r²SCAN run on orthorhombic Rb₂CdGe [#63], As atom occupying a Ge lattice site (As_{Ge}), substituted fraction x = 1/8 finished: a = 10.99 Å, lattice parameter b = 8.477 Å, unit-cell parameter c = 6.367 Å, mean dopant-site bond length (CN = 2) = 2.652 Å, per-atom volume change ΔV/V0 = -0.765 %
r²SCAN run on BaCuP2O7 [P-1], K substituting for Ba, 1 in 4 finished: a = 5.175 Å, lattice parameter b = 7.417 Å, unit-cell parameter c = 7.643 Å, mean dopant-site bond length (CN = 10) = 2.928 Å, per-atom volume change ΔV/V0 = -0.635 %
r²SCAN run on cubic TiMn₂Sb [#225] (remark: doubtful) finished: a = 6.358 Å
HSE run on orthorhombic Na₂PdS₂ [#36], O atom occupying a S lattice site (O_{S}) (5-fold site), substituted fraction x = 1/20 finished: a = 3.514 Å, lattice parameter b = 10.36 Å, unit-cell parameter c = 10.88 Å, mean dopant-site bond length (CN = 2) = 2.105 Å, per-atom volume change ΔV/V0 = -1.433 %
r²SCAN run on hexagonal Hf₄ZnN₂S [#187] finished: a = 3.270 Å, unit-cell parameter c = 12.85 Å
r²SCAN run on zincblende aluminium arsenide, Pb atom occupying an Al lattice site (Pb_{Al}), substituted fraction x = 1/27 finished: a = 5.707 Å, mean dopant-site bond length (CN = 4) = 2.734 Å, per-atom volume change ΔV/V0 = 1.529 %
r²SCAN run on theta-aluminum(III) oxide, Cd atom occupying an Al lattice site (Cd_{Al}) (4-fold site), substituted fraction x = 1/16 finished: a = 11.89 Å, lattice parameter b = 2.940 Å, unit-cell parameter c = 5.707 Å, mean dopant-site bond length (CN = 4) = 2.056 Å, per-atom volume change ΔV/V0 = 3.158 %
GGA-PBEsol run on tetragonal FePdNi [#107] finished: a = 2.619 Å, unit-cell parameter c = 10.69 Å, calculated density = 10.02 g/cm³, average nearest-neighbor distance = 2.506 Å, shortest interatomic contact = 2.449 Å
r²SCAN run on Ta2GaC MAX phase [P63/mmc], Li substituting for Ga, 1 in 8 finished: a = 3.101 Å, unit-cell parameter c = 13.65 Å, mean dopant-site bond length (CN = 12) = 2.971 Å, per-atom volume change ΔV/V0 = 0.278 %
r²SCAN run on rhombohedral ordered InTe₀.₅Se₀.₅ [#166] finished: a = 4.284 Å, unit-cell parameter c = 20.91 Å
r²SCAN run on AlB2-type scandium diboride, Sr atom occupying a Sc lattice site (Sr_{Sc}), substituted fraction x = 1/8 finished: a = 3.175 Å, unit-cell parameter c = 3.628 Å, mean dopant-site bond length (CN = 12) = 2.667 Å, per-atom volume change ΔV/V0 = 5.060 %
r²SCAN run on CaCo2Ga3 [Cmcm], Ge substituting for Ga (9-fold site), 1 in 12 finished: a = 9.730 Å, lattice parameter b = 7.587 Å, unit-cell parameter c = 5.211 Å, mean dopant-site bond length (CN = 9) = 2.570 Å, per-atom volume change ΔV/V0 = 0.007 %
r²SCAN run on hexagonal Mg₂RuIn [#194] finished: a = 4.619 Å, unit-cell parameter c = 8.358 Å
r²SCAN run on hexagonal RuNi₂Cu [#187] finished: a = 2.575 Å, unit-cell parameter c = 8.109 Å
r²SCAN run on trigonal Pd₂In₃ [#164], Ti atom occupying an In lattice site (Ti_{In}) (11-fold site), 11.1% Ti doping finished: a = 4.549 Å, unit-cell parameter c = 5.507 Å, mean dopant-site bond length (CN = 11) = 2.950 Å, per-atom volume change ΔV/V0 = -1.186 %
GGA-PBEsol run on Mg4Co [C2/c], Ni substituting for Co, 1 in 6 finished: a = 7.888 Å, lattice parameter b = 12.55 Å, unit-cell parameter c = 5.130 Å, mean dopant-site bond length (CN = 10) = 2.627 Å, per-atom volume change ΔV/V0 = 0.326 %
GGA-PBEsol run on CaMgP₂Se₆, 2D sheet finished: a = 6.533 Å, thickness between the outermost atoms = 3.529 Å
r²SCAN+D3(BJ) run on Sn3GeS3Se5 [Pm], Ta substituting for Sn (next to 2 S and 4 Se), 1 in 6 finished: a = 6.413 Å, lattice parameter b = 3.712 Å, unit-cell parameter c = 12.22 Å, mean dopant-site bond length (CN = 6) = 2.560 Å, per-atom volume change ΔV/V0 = -0.251 %
GGA-PBEsol run on tetragonal CoPtNi₂Al₄ [#99], Ir atom occupying a Co lattice site (Ir_{Co}), substituted fraction x = 1/4 finished: a = 2.858 Å, unit-cell parameter c = 12.15 Å, mean dopant-site bond length (CN = 8) = 2.538 Å, per-atom volume change ΔV/V0 = 1.151 %
r²SCAN run on monoclinic Ti₂N₂Se [#12] finished: a = 5.910 Å, lattice parameter b = 3.414 Å, unit-cell parameter c = 6.363 Å, calculated density = 5.244 g/cm³, average nearest-neighbor distance = 2.162 Å, mean interatomic distance between titanium and its 4 nearest neighbouring atoms = 2.008 Å
r²SCAN+rVV10 run on rhombohedral GeAs₂Te₄ [#166] finished: a = 4.086 Å, unit-cell parameter c = 40.27 Å, calculated density = 6.272 g/cm³, average nearest-neighbor distance = 2.872 Å, mean spacing of neighbouring layers = 13.42 Å; vs experiment: a = 4.083, c = 40.38 Å (trigonal), density = 6.26 g/cm³ (trigonal, X-ray density)
r²SCAN run on BaMg5Al2 [Immm] finished: a = 4.575 Å, lattice parameter b = 8.316 Å, unit-cell parameter c = 11.04 Å
HSE run on orthorhombic magnesium orthovanadate [#64], Ir atom occupying a vanadium lattice site (Ir_{V}), substituted fraction x = 1/4 finished: a = 6.096 Å, lattice parameter b = 11.43 Å, unit-cell parameter c = 8.342 Å, mean dopant-site bond length (CN = 4) = 1.850 Å, per-atom volume change ΔV/V0 = 1.640 %
r²SCAN run on AlB2-type niobium diboride [#191], Ba atom occupying a Nb lattice site (Ba_{Nb}), substituted fraction x = 1/8 finished: a = 3.122 Å, unit-cell parameter c = 3.541 Å, mean dopant-site bond length (CN = 12) = 2.640 Å, per-atom volume change ΔV/V0 = 7.923 %
r²SCAN run on WO3 [P-421m], Ru substituting for W, 1 in 8 finished: a = 7.533 Å, unit-cell parameter c = 3.909 Å, mean dopant-site bond length (CN = 6) = 1.900 Å, per-atom volume change ΔV/V0 = -0.565 %
r²SCAN run on rhombohedral Mg₄Rh₂AuCu [#166], Sn atom occupying a Mg lattice site (Sn_{Mg}) (14-fold site), substituted fraction x = 1/16 finished: a = 4.434 Å, unit-cell parameter c = 21.80 Å, mean dopant-site bond length (CN = 14) = 2.902 Å, per-atom volume change ΔV/V0 = 0.934 %
GGA-PBEsol run on BaRu₂As₂, slab cut parallel to the (101) plane, approximately 8 Å thick, indexed in the unit cell of the ordered structure finished: a = 4.146 Å, lattice parameter b = 12.74 Å, average nearest-neighbor distance = 2.590 Å, thickness between the outermost atoms = 6.657 Å
HSE run on tetragonal RbMgBi [#129] finished: a = 4.970 Å, unit-cell parameter c = 8.764 Å, calculated density = 4.890 g/cm³, average nearest-neighbor distance = 3.259 Å, mean interatomic distance between bismuth and its 4 nearest neighbouring atoms = 3.004 Å
r²SCAN run on tetragonal Ba₂Cu₃BiO₆ [#123] finished: a = 3.880 Å, unit-cell parameter c = 12.06 Å
r²SCAN+D3(BJ) run on hexagonal InGaSeTe [#186] finished: a = 4.046 Å, unit-cell parameter c = 17.07 Å
r²SCAN+rVV10 run on hexagonal TiMoS₂Te₂ [#187] finished: a = 3.381 Å, unit-cell parameter c = 13.39 Å
r²SCAN run on orthorhombic Mg₄YCu [#65], Mn atom occupying a Mg lattice site (Mn_{Mg}) (site 6 of 6), substituted fraction x = 1/32 finished: a = 13.40 Å, lattice parameter b = 20.06 Å, unit-cell parameter c = 3.908 Å, mean dopant-site bond length (CN = 12) = 3.152 Å, per-atom volume change ΔV/V0 = -0.614 %